First-principles data

ωB97M-V//PBE0-D3(BJ) predicts that the gas-phase reaction InCl2(NHtBu) → InCl2(NH2) + Me2C=CH2 (remark: not checked against measurements) has a molar enthalpy of reaction, Δ_rH_m, at 298 K of 65.4 kJ mol⁻¹, a ΔGr at 298 K and 1 bar of 11 kJ mol⁻¹, a ΔGr at 500 K and 1 bar of -29 kJ mol⁻¹ and a ΔGr at 700 K and 1 bar of -68 kJ mol⁻¹. r2SCAN+rVV10 gives the reaction Si-N + H2O → Si-OH + H-N of one molecule with one Si-N bond in silicon-rich hydrogenated amorphous silicon nitride (SiN:H) with 13% H (modelled as Si52N56H16) (at one 1.75 Å bond picked for a low transition state, with the attacked Si bonded to 3 N and 1 Si, and the leaving N to 1 H and 2 Si at angles of 109° and 123° to the bond, with the molecule beside it, before it reacts) (remark: the glass is a bond-switching model) a separation between the Si under attack and the departing N of 1.75 angstrom, a Si–O_mol distance at the attacked Si of 3.41 angstrom, a d(O_molecule–H_transferred) of 0.97 angstrom and a separation between the departing nitrogen and the hydrogen being transferred of 3.92 angstrom. HSE06 hybrid DFT gives the vacancy-Sn pair (VO–SnSi) in low quartz (silica) (charge +1, spin 1/2, about C1 symmetry, nucleus: Si with 4 O at 1.60 to 1.62 Å, 3.29 Å from the atom with the most spin) (remark: this charge is never the stable one; the isotropic part lacks core polarization) a ²⁹Si A-tensor principal component of least magnitude of -14.9 MHz, a ²⁹Si A-tensor principal component of second-largest magnitude of -15.0 MHz and a ²⁹Si HF tensor principal value Aii (largest in magnitude) of -20.5 MHz. HSE06 hybrid DFT gives P incorporated on the N sublattice (PN) in beta-silicon nitride (N site type: 3 × Si at mean 1.73 Å, spin polarization 1 μB at q = +1 and 0 μB at q = 0, metastable minimum used for q = 0) (remark: one charge is never the lowest (negative U); such energies were too low in their lab check) a vertical emission energy for radiative capture of an electron by the defect in charge state +1 of 2.97 eV, a vertical absorption energy for exciting an electron from the defect at charge 0 to the conduction band of 4.52 eV, a vertical luminescence energy for valence-band hole capture, initial defect charge 0 of 1.25 eV and an E_opt (vertical), hole photoionization to the valence band from charge +1 of 2.80 eV. rev-vdW-DF2//r2SCAN+rVV10 predicts that (ethylcyclopentadienyl)(pyrrolyl)ruthenium adsorbed on a full inhibitor layer of acetic acid (bound by AcOH → C2H3O2* + ½ H2; 7.6 per nm²) on clean (0001) surface of ruthenium (1.57 nm² surface unit cell) (remark: not checked against measurements) has an adsorption energy for molecular (undissociated) adsorption, negative if favourable of -0.46 eV. LDA on r2SCAN geometries predicts that slip by 1/2[1-11] on (110) in MoSi2 [I4/mmm] (between atomic planes 2.28 Å apart, under 2% compressive biaxial strain in the plane) (remark: not checked against measurements) has an unstable stacking-fault energy, also relaxed sideways of 2208 mJ/m². PBEsol on rescaled r2SCAN geometries predicts that vacancy-trapped iodine in tungsten (W) [Im-3m, #229] (equilibrated vacancies, P_HI = P_H2 = 1 bar, provided no compound phase forms) (remark: not checked against measurements) has a log₁₀ ceq (dissolved I atoms per host atom, T = 100 °C) of -65.1, a log₁₀ ceq (dissolved I atoms per host atom, T = 400 °C) of -38.5 and a log₁₀ ceq (dissolved I atoms per host atom, T = 800 °C) of -26.0. DFT (PBEsol) gives randomly distributed Ta_Si substitutional defects in tantalum disilicide (TaSi2) [P6222, #180] (concentration 9% on the silicon sublattice, 5.8 per 100 sites overall) a root mean square deviation (RMSD) of atomic positions from the lattice sites of 0.08 angstrom and a largest principal strain against the perfect crystal at equal volume (in any cell, uncertain by up to 2 points) of 1.2 %.